Calculated properties

According to r²SCAN, Au3Cu3Sn5In in P3m1 has an average DOS within approximately ±0.4 eV of the Fermi level of 0.322 states/eV per atom. At the GGA-PBE level, CaPbSn2O6 in Amm2 shows a volume of 13.9 Å³ per atom. According to GGA-PBE, TiTa2Co3 in P-3 has a net magnetization of 0.02 μB/atom. According to MACE-MPA-0 (machine-learned potential), Pt2AgCu3 in Pm (remark: without LO-TO splitting) has a highest optical phonon frequency at Γ of 213 1/cm. At the WC level, Li2AuBi in F-43m shows an average DOS within approximately ±0.2 eV of the Fermi level of 0.127 states/eV per atom. At the GFN1-xTB (tight binding) level, PdNi3Si4 in Pm (+1.5% biaxial strain in the (001) plane) (remark: doubtful: it relaxed to a cell whose proportions differ from the given one's by over 8%) shows an E_strained − E_unstrained of 2.118 meV per atom and an average in-plane normal stress (+ tensile, − compressive) of 1.752 GPa. According to rSCAN, MnFe3 in P4/mmm has an average DOS within approximately ±0.2 eV of the Fermi level of 0.629 states/eV per atom, a mean Fermi velocity ⟨vF⟩ of 3.166 10⁵ m/s, a spin polarization around the Fermi energy of 30.88 % and a maximum local spin moment of 2.549 Bohr magnetons. According to DFT-LDA, W3MoGeSi7 in I4mm has an average DOS within approximately ±0.4 eV of the Fermi level of 0.160 states/eV per atom. According to r²SCAN, Hg2Sb2Te5 in P3m1 (P3m1 order with 29% unlike pairs) (remark: doubtful: it includes the strain energy of another functional's geometry) has a relative energy taking the P-3m1 atomic ordering with 29% unlike-species pairs as zero of 39.18 meV per atom. In experiments on CuBr (F-43m), the formation enthalpy is -104.6 kJ/mol (298 K). At the SevenNet-0 (machine-learned potential) level, CuBr in Pa-3 shows a formation enthalpy of -0.28 eV atom⁻¹. At the GFN1-xTB (tight binding) level, In2PAs in P-4m2 ((100) biaxial strain, ε = +2%) shows a frequency of the lowest Γ-point optical mode (negative values denote imaginary frequencies) of 40.14 1/cm. According to r²SCAN, Mn3InC in Pm-3m (ferromagnetic) (remark: doubtful: it includes the strain energy of another functional's geometry) has a formation enthalpy of 0.00 eV atom⁻¹.